{"formula": "SiH3Cl adsorbed on Si-terminated tetragonal MoSi2(112) precovered with 5.6 I per nm²", "case": "1.24 nm² cell", "xc": "rev-vdW-DF2", "remark": "the surface itself rearranges", "silicon–hydrogen bond length in the adsorbate [Å]": 1.49, "silicon–chlorine bond length in the adsorbate [Å]": 2.07}